Computed values

- Ru(0001), with a quarter layer of O in hcp hollows (2×2), Cl atom (bonded to 3 Ru of the surface; one of 2 alike) of reacted GaCl3 (split into ClGa (on Ru) and 2 × Cl (on Ru)), coverage 0.99 per nm²: r2SCAN+rVV10 (remark: other products may be lower) shortest bond length Cl-Ru (to the surface) 2.47 Å, longest bond length Cl-Ru (to the surface) 2.50 Å, height above the adsorbate-free surface's top heavy atom 0.9 Å